DFT results

1. LuBiO4 (P2/c, monoclinic): DFT-r2SCAN bulk modulus under hydrostatic loading 139 GPa
2. β-rubidium carbonate: DFT-r2SCAN bulk modulus under hydrostatic loading 16.7 GPa
3. In2GaAlS6 (C2/c, monoclinic): DFT-r2SCAN bulk modulus under hydrostatic loading 33.2 GPa
4. Y11Nb3O24 (P1): DFT-r2SCAN bulk modulus under hydrostatic loading 154 GPa